DFT-HSE06 run on BaMg2Au (space group R3m), Cd substitutional on Au, substituted fraction x = 1/8 finished: density of states within about 0.4 eV of the Fermi level = 0.616 states/eV per atom